Simulation summary

We ran r2SCAN shifted to the HSE06 gap on SnP3O9 (space group P312) and found that its E_onset (direct absorption, α = 1/μm) is 4.66 eV, its calculated optical absorption onset relative to Eg is 0.01 eV, its E_onset (direct absorption, α = 10/μm) is 5.02 eV, its α at 589 nm (direct transitions only) is 0.00 per μm and its ideal PCE at 0.5 μm absorber thickness (direct transitions only) is 0.0 %.
We ran r2SCAN meta-GGA on Sr2AgGeSi2 (space group Fmmm) and found that its bare conduction-electron plasma energy Ep is 1.61 eV, its lowest principal unscreened plasma frequency is 1.28 eV, its lowest plasmon energy ħω_pl is 12.59 eV, its solar energy absorption of an opaque layer is 59 %, its visible light transmittance of a 10 nm film is 26 % and its width of the hyperbolic region is 0.00 eV.
We ran r2SCAN+rVV10 on (HCl)₂(Br₂) (space group #2) and found that its me* at 26° from the (010) plane normal is 0.83 m0, its electron mass in a direction 22° away from the perpendicular to the b–c plane is 9.9 m0 and its electron effective mass at 13° from the c axis is 28 m0.
When SrPtO₃ (space group #62) is calculated with HSE06 hybrid DFT, the calculated smallest valence-to-conduction band separation at the same k-point is 1.73 eV, the calculated electronic band gap Eg with SOC included is 1.58 eV and the calculated direct band gap with SOC is 1.58 eV.